Q: What does DFT-HSE06 give for Mg4Cd5HgTe10 (C222)?
A: The energy of mixing from Mg2Cd3Te5 and Mg2Hg3Te5 in the I-4m2 structure is 0.758 meV/atom.

Q: What does DFT-HSE06 give for Pb_W (4-fold site) in La2W3O12 (lanthanum(III) tungstate) (C2/c) (1 out of 6)?
A: The calculated widest gap near the Fermi level is 2.823 eV, the calculated gap between filled and empty levels is 2.823 eV, the net spin moment of the cell is 2 μB and the largest spin moment on one atom is 0.569 μB.